Calculated properties

We ran PBEsol on Rh2Pt5 (No. 12) ([100] axis strained by +2%, remaining dimensions unchanged) and found that its density of states within about 0.2 eV of the Fermi energy is 1.863 states/eV per atom, its strain-induced change in total energy is 6.976 meV per atom and its stress along the uniaxial loading direction (positive for tension) is 7.451 GPa.

We ran r2SCAN-L on Na2MnSnO4 (No. 10) (FM state) and found that its density of states within about 0.4 eV of the Fermi energy is 0.143 states/eV per atom, its spin polarisation in the vicinity of the Fermi level is 94.42 % and its maximum local spin moment is 4.490 μB.

We ran HSE06 on Ga4AlInN6 (No. 65) (remark: without LO-TO splitting) and found that its top zone-centre optical mode is 707 1/cm.

We ran r2SCAN on perovskite ErNiO3 (No. 62) (remark: 4f levels left out) and found that its calculated band gap on the k-point mesh, which may exceed the true gap (0 if below 0.1 eV) is 0.00 eV.

We ran SevenNet-0 (machine-learned potential) on Ir5Co (No. 65) and found that its bulk elastic modulus is 306 GPa.

We ran vdW-DF2 on NbSn2S5Se (No. 156) and found that its calculated bandgap energy is 0.00 eV.

When CoIr3Ge2 (No. 187) (at a pressure of 8 GPa) is calculated with r2SCAN, the change in cell volume is -2.822 %.

We ran r2SCAN+D3(BJ) on Li2Bi2ZrO4Se2 (No. 139) and found that its formation energy per atom is -1.89 eV per atom.

When C5Cl2BrI2N (No. 14) is calculated with LDA, the formation energy per atom is 0.02 eV per atom.

We ran r2SCAN on CaTa2O6 (No. 123) and found that its Voigt–Reuss–Hill shear modulus is 99.45 GPa, its polycrystalline Young's modulus (Hill) is 259.1 GPa, its elastic stiffness c11 is 458.6 GPa, its elastic stiffness c12 is 63.33 GPa and its elastic stiffness c13 is 114.4 GPa.

We ran HSE06 on Hg2ZnS2Se (No. 107) (constrained to the Cd2ZnS2Se lattice) and found that its calculated bandgap energy is 0.00 eV.

When Pb2Hf2ZrO8 (No. 12) (at a pressure of 20 GPa) is calculated with PBEsol, the cell volume per atom is 13.3 Å³ per atom.

When Al5N3P2 (No. 139) (constrained to the Al5N3As2 lattice) is calculated with HSE06, the calculated bandgap energy is 0.00 eV.

We ran PBEsol on Zr3Bi2Sb (No. 63) (-1.5% [010] uniaxial strain) and found that its density of states within about 0.4 eV of the Fermi energy is 0.631 states/eV per atom, its strain-induced change in total energy is 3.001 meV per atom and its stress along the uniaxial loading direction (positive for tension) is -2.695 GPa.

When ScZn3AlO6 (No. 160) (at a pressure of 4.5 GPa) is calculated with rigid-ion Morse (force field), the cell volume per atom is 10.8 Å³ per atom.

We ran HSE06 on VFeGaC (P-3m1) and found that its density of states within about 0.2 eV of the Fermi energy is 0.297 states/eV per atom, its spin polarisation in the vicinity of the Fermi level is 15.42 % and its maximum local spin moment is 2.224 μB.

We ran PBEsol on SrSnHf2O6 (No. 123) and found that its formation energy per atom is -2.90 eV per atom.

When LiNaAl2Se4 (No. 121) is calculated with r2SCAN, the wavenumber of the lowest-lying optical phonon at the Brillouin zone centre (negative if imaginary) is 78.88 1/cm.

We ran PBEsol on Sr5Bi2OTe (P4/mmm) and found that its bulk elastic modulus is 39 GPa.

When Ga2AlAs3 (Cm) is calculated with HSE06@PBE, the calculated minimum vertical band gap is 1.520 eV.

When Au2In4Pb (No. 107) is calculated with LDA, the calculated bandgap energy is 0.00 eV.

We ran SCAN0 on In2ZrCl6 (No. 162) (at a pressure of 3 GPa) and found that its calculated minimum vertical band gap is 3.196 eV.

When CdScRhPt (No. 216) is calculated with r2SCAN, the cell volume per atom is 16.7 Å³ per atom.

When HfZrTiSiS8 (No. 82) is calculated with MACE-MPA-0+D3(BJ) (machine-learned potential) (remark: without LO-TO splitting), the top zone-centre optical mode is 436 1/cm.

When C12H20CoN2O12 (No. 12) (at a pressure of 0.5 GPa) is calculated with rVV10, the wavenumber of the lowest-lying optical phonon at the Brillouin zone centre (negative if imaginary) is -443.1 1/cm.

We ran r2SCAN on Nb2Ru3Co (No. 166) and found that its density of states within about 0.2 eV of the Fermi energy is 1.181 states/eV per atom.

When MgIrF6 (No. 148) is calculated with LDA, the cell volume per atom is 11.0 Å³ per atom.

When NaCa2Ga4 (No. 71) is calculated with r2SCAN, the density of states within about 0.2 eV of the Fermi energy is 0.363 states/eV per atom.

When Li5PO5 (No. 12) is calculated with PBEsol, the cell volume per atom is 8.0 Å³ per atom.

When Pb7S2Se2Te3 (R-3m) is calculated with MACE-MPA-0 (machine-learned potential), the bulk elastic modulus is 42 GPa.

When CuP2VS6 (P2/c) is calculated with LDA (remark: not the ground state), the net spin moment is 0.15 μ_B/atom.

When RbRuS2 (No. 15) (at a pressure of 6 GPa) is calculated with PBEsol, the cell volume per atom is 21.1 Å³ per atom.